## ordered Ga0.5Al0.5Sb in P-4m2, substitutional Ti on the Ga site, chemically ordered alloy
r2SCAN+rVV10 results
distance from the Ti atom to its nearest neighbour, Sb (charge +1): 2.69 Å
displacement of the Ti atom from the lattice site (charge +1): 0.06 Å
distance from the Ti atom to its nearest neighbour, Sb (charge 0): 2.71 Å
displacement of the Ti atom from the lattice site (charge 0): 0.04 Å
distance from the Ti atom to its nearest neighbour, Sb (charge -1): 2.73 Å
displacement of the Ti atom from the lattice site (charge -1): 0.02 Å